First-principles data

formula, system, theory, remark, result
"hydroxyl-terminated monoclinic HfO2 (-111) (terminal OH: 2.3 nm⁻², bridging OH: 2.3 nm⁻², H2O: 2.3 nm⁻²)", "C atom (in C6H19HfN3; bonded to 3 H and N; C-N 1.46 Å; one of 4 alike) of reacted Hf(NMe2)4 (split into C6H19HfN3 (with H from the slab, on Hf and O) and C2H7N (with H from the slab, with no bond to the surface)), areal coverage of 0.76 per square nanometer", PBEsol ΔSCF on r2SCAN+rVV10 geometries, "its lab check passed, but had no case like this; other products may be lower", "EB(C 1s) (adsorbate-free surface E_vac = 0, calibrated to one experimental line) 289.86 eV"
amorphous In-Ga-O with In:Ga = 3:1, "O atom (bonded to 3 In and 1 Ga; 3.00 Å from the defect) at an O vacancy (charge +2; the missing O was bonded to 4 In; nearest metals In at 2.5 Å, In at 2.6 Å, In at 2.7 Å, In at 2.8 Å and Ga at 2.9 Å)", DFT (r2SCAN), "not checked against measurements; a learned potential made the glass; without the cell's charged background, about 0.2 eV higher per unit of positive charge; with the core hole its sign may differ", "O 1s XPS binding energy shift (initial-state approximation) referenced to the mean of all O sites in the defect-free film 0.12 eV; O 1s binding energy shift without final-state effects, relative to the same atom in the absence of the defect 0.33 eV"